β-phase Si₃N₄(0001) with surface group densities of 6.0 nm⁻² (NH₂) and 6.0 nm⁻² (NH), reaction N-H* + Mn(EtCp)2 → N-Mn(EtCp)* + EtCpH (first ligand exchange), in-plane supercell area 1.50 nm² | r2SCAN+rVV10 | transition-state Bader charge of the reacting N atom: -1.72 e | transition-state Bader charge of the reacting H atom: 0.29 e | transition-state Bader charge of the reacting Mn atom: 1.29 e